{"formula": "TiV₃O₉", "sg": "Cc", "xc": "r²SCAN+U", "formation energy [eV per atom]": -2.53}
{"formula": "BaNi₂(AsO₄)₂(0001) surface", "sg": "R3̄", "xc": "r²SCAN+U+rVV10", "semilocal electron affinity [eV]": 1.45, "semilocal ionisation energy [eV]": 5.20}